Computed values

rev-vdW-DF2 run on the reaction CCCC* → CCC* + C* on Ir(211) (remark: not checked against measurements) finished: surface reaction energy ΔE, each adsorbate in its own cell = -0.14 eV
r2SCAN+rVV10 run on non-crystalline SiO2 with 4.1 surface OH groups per square nanometer, reaction O-H* + Ru(EtCp)2 → O-Ru(EtCp)* + EtCpH (Ru(EtCp)2 = bis(ethylcyclopentadienyl)ruthenium) at a full inhibitor layer of butanoic acid (bound by nPrCOOH + OH* → C4H7O2* + H2O; 3.4 per nm²), 1.45 nm² cell (remark: not checked against measurements; one patch of a glass that a learned potential made; the slab has a lower form) finished: reaction energy before product desorption, relative to the separated reactants = 1.83 eV, reaction energy from the separated reactants to the separated products = 2.20 eV
r2SCAN+rVV10//rev-vdW-DF2 run on fragmentation of adsorbed Al(CH3)3Cl into Al(CH3)2Cl and CH3 adspecies on Al-terminated RuAl(100) (remark: this method puts whole depositions too far uphill; an adsorbate has partly split) finished: surface reaction energy ΔE, each adsorbate in its own cell = -0.07 eV
rev-vdW-DF2//r2SCAN+rVV10 run on Mo native oxide, modeled as a-MoO3 with 4.1 OH/nm², reaction MoCl5 → MoCl4* + Cl* at a full inhibitor layer of aniline (bound by aniline + OH* → C6H6N* + H2O; 2.7 per nm²), less one molecule per cell,, 1.46 nm² cell (remark: not checked against measurements; its electronic state is in doubt; one patch of a glass that a learned potential made) finished: reaction energy before product desorption, relative to the separated reactants = -1.26 eV
rev-vdW-DF2//r2SCAN+rVV10 run on amorphous Si3N4 with 4.3 NH2 and 4.3 NH per nm², reaction NH2* + AcOH → OAc* + NH3 (AcOH = acetic acid), 1.16 nm² cell (remark: not checked against measurements; its edge-sharing tetrahedra may be unusually reactive; one patch of a glass that a learned potential made; the slab has a lower form) finished: reaction energy before product desorption, relative to the separated reactants = -0.86 eV, reaction energy from the separated reactants to the separated products = -0.58 eV, desorption energy of the gaseous by-product = 0.28 eV
HSE06-D3(BJ)//r2SCAN+rVV10 run on non-crystalline Al2O3 with 7.2 surface OH groups per square nanometer, reaction O-H* + Si3H8 → O-SiH2(SiH3)* + SiH4, 1.11 nm² cell (remark: not checked against measurements; one patch of a glass that a learned potential made; other bonds change too; the slab has a lower form) finished: reaction energy before product desorption, relative to the separated reactants = -1.78 eV, reaction energy from the separated reactants to the separated products = -1.37 eV, desorption energy of the gaseous by-product = 0.41 eV
optB88-vdW//rev-vdW-DF2 run on reaction CHCHCHCHCCH* + O* → CHCCHCHCCH* + OH* on the Mo(111) surface (remark: not checked against measurements) finished: surface reaction energy ΔE, each adsorbate in its own cell = -0.30 eV
rev-vdW-DF2//r2SCAN+rVV10 run on clean (001) surface of C54-type TiSi2, reaction [C4H9O3P]H* + Hf(NMe2)4 → [C4H9O3P]Hf(NMe2)3* + HNMe2 (Hf(NMe2)4 = tetrakis(dimethylamido)hafnium) at a full inhibitor layer of butylphosphonic acid (bound by BuPO3H2 → PC4H10O3* + H*; 3.8 per nm²), less one molecule per cell,, 1.57 nm² cell (remark: not checked against measurements; a chelated product may be lower; the slab has a lower form) finished: reaction energy before product desorption, relative to the separated reactants = -1.70 eV, reaction energy from the separated reactants to the separated products = -1.73 eV
r2SCAN+rVV10//rev-vdW-DF2 run on the reaction CHOH* → CH* + OH* on Ru(0001) (remark: not checked against measurements) finished: surface reaction energy ΔE, each adsorbate in its own cell = -1.39 eV
r2SCAN+rVV10 run on amorphous Hf2Si2O5N2, reaction Si-O + HF → Si-F + H-O of one molecule with one Si-O bond, at one 1.62 Å bond picked for a low transition state, with the attacked Si bonded to 3 O and 1 N, and the leaving O to 2 Si at an angle of 132° to the bond (remark: this method missed its lab check on reaction energies; a learned potential made the glass; other bonds change too; the search is unsure in glasses with a metal; the molecule splits at another bond first; the attacked bond doesn't fully break) finished: ΔEr with respect to the isolated gas molecule and the empty glass host (exothermic if < 0) = -0.93 eV
HSE06-D3(BJ)//r2SCAN+rVV10 run on monoclinic ZrO2(-111), hydroxylated (4.5 bridging OH per nm²), reaction O-[C6H11]* + Ru(EtCp)2 → O-Ru(EtCp)* + [C6H11]EtCp (Ru(EtCp)2 = bis(ethylcyclopentadienyl)ruthenium) at a full inhibitor layer of 3-hexyne (bound by hexyne + H* → C6H11*; 3.0 per nm²), less one molecule per cell,, 1.33 nm² cell (remark: not checked against measurements; other bonds change too; the reference layer relaxed to a lower form; the separated products may be too high) finished: reaction energy from the separated reactants to the separated products = 1.38 eV
optB88-vdW//rev-vdW-DF2 run on AlFI* → AlF* + I* on Al/Co-terminated CoAl(110) (remark: this method puts whole depositions too far uphill; a bond is so stretched that an adsorbate may be little more than its pieces) finished: surface reaction energy ΔE, each adsorbate in its own cell = -0.16 eV